First-principles data

[r2SCAN+rVV10] SrLaMgFeO6 (Cm): net spin moment = 0.00 Bohr magnetons per atom
[DFT (r2SCAN)] strontium scandium oxide (Sr3Sc4O9) (R3, #146): net spin moment = 0.00 Bohr magnetons per atom
[DFT (r2SCAN)] rubidium bismuth oxide (RbBiO3) (R-3, #148): net spin moment = 0.00 Bohr magnetons per atom
[DFT (r2SCAN)] sodium hafnium aluminum silicide (NaHf2Al7Si) (P4/nmm, #129): net spin moment = 0.00 Bohr magnetons per atom